DFT (PBE) predicts that a 2D form of Al2Ga4S3Se3 has an energy of mixing from Ga2SeS and Al2SeS as such sheets of 1.449 meV/atom.